| compound | system | method | remark | E_seg vs. substitutional solute in bulk Cu (E_seg < 0: segregation favored) [eV] |
|---|---|---|---|---|
| fcc Cu Σ11 (332)[1-10] symmetric tilt grain boundary containing Cl solute | substituting for Cu 1.1 Å from the boundary plane, one solute atom per 1.20 nm² | r²SCAN | this method missed its lab check | -0.94 |